Computed values

1. TiAgCuAl9 in P4mm: HSEsol DOS near EF (about ±0.4 eV) 0.343 states/eV per atom
2. MoTa3 in Immm, neutral molybdenum vacancy defect, 36-atom cell: DFT-PBEsol DOS near EF (about ±0.4 eV) 0.957 states/eV per atom
3. AlMnNbNi in F-43m: DFT-PBEsol DOS near EF (about ±0.4 eV) 0.833 states/eV per atom
4. NbCrN in P4/nmm, In substituting for Cr, 1 in 8: DFT-HSE06 DOS near EF (about ±0.4 eV) 0.306 states/eV per atom
5. Cu3Pt2 in Pm, neutral nitrogen interstitial, 30-atom cell: DFT-r2SCAN DOS near EF (about ±0.4 eV) 0.519 states/eV per atom
6. Ba3Nb2O9Sc in P-3m1, calcium substitutional on barium (site 2 of 2), 1 in 6: DFT-r2SCAN DOS near EF (about ±0.4 eV) 0.218 states/eV per atom
7. GaYZn in P6_3mc: DFT-PBEsol DOS near EF (about ±0.4 eV) 0.264 states/eV per atom
8. La8P3Se5 in R-3m, neutral selenium vacancy defect (site 3 of 3), 32-atom cell: DFT-PBEsol DOS near EF (about ±0.4 eV) 0.519 states/eV per atom